{"compound": "Bi2NiPdLa2", "space_group": "P-6m2", "method": "HSE06", "second-order elastic constant C33 [GPa]": 96.75, "second-order elastic constant C44 [GPa]": 35.93, "Poisson's ratio νH in the Hill approximation": 0.330, "isotropic aggregate VP [km/s]": 3.547, "shear sound speed (polycrystalline) [km/s]": 1.786, "Debye temperature ΘD from the average sound velocity [K]": 202.1}
{"compound": "Ta2CaBaO6", "space_group": "P4/mmm", "method": "MACE-MPA-0 (machine-learned potential)", "isotropic shear modulus μ (Hill approximation) [GPa]": 59.97, "polycrystalline Young's modulus (Hill) [GPa]": 161.4, "second-order elastic constant C11 [GPa]": 330.3, "second-order elastic constant C12 [GPa]": 103.7, "second-order elastic constant C13 [GPa]": 92.68, "second-order elastic constant C33 [GPa]": 333.4}
{"compound": "Fe2RuMo", "space_group": "P4/mmm", "method": "PBEsol", "remark": "not the ground state", "magnetic moment per atom [μB per atom]": 0.3}
{"compound": "TiZr3O8", "space_group": "I-42m", "system": "+1.6% (001) biaxial strain", "method": "HSE06", "remark": "doubtful", "hole effective mass (harmonic mean over directions) [m0]": 1.656}